Calculated properties

SnPbSi$_{6}$ (R3m) by DFT (PBEsol) -> elastic constant C44 35.72 GPa, Poisson's ratio (Hill average) 0.266, longitudinal speed of sound in a polycrystal 5.346 km/s, transverse speed of sound in a polycrystal 3.018 km/s, elastic Debye temperature 348.4 K
YPb$_{3}$ (Pm$\bar{3}$m) by DFT (PBE) -> elastic constant C44 18.26 GPa, Poisson's ratio (Hill average) 0.407, longitudinal speed of sound in a polycrystal 2.483 km/s, transverse speed of sound in a polycrystal 0.984 km/s, elastic Debye temperature 107.6 K
ZrTa$_{6}$C$_{7}$ (R$\bar{3}$m) by PET-OMat-S (machine-learned potential) -> elastic constant C44 215.2 GPa
AgCu$_{3}$O$_{2}$ (R$\bar{3}$m) by vdW-DF-cx -> elastic constant C44 -0.62 GPa